First-principles data

2H-GaCuO2 | PBEsol | calculated VBM–CBM gap 0.95 eV; vs experimental value: GaCuO2 (phase not stated): optical gap = 3.6 eV (direct absorption edge, at F and L points)
tetragonal WO3 (P4/nmm, tetragonal) | PBEsol | calculated VBM–CBM gap 0.53 eV; vs experimental value: WO3 (phase not stated): band gap = 2.8 eV (indirect, approximate)
TiMoSiGe (P3m1), 1 + 1 superlattice | rSCAN | calculated VBM–CBM gap 0.00 eV
GaS, sheet, two layers, parallel, S over S | HSE06@PBE | calculated VBM–CBM gap 3.00 eV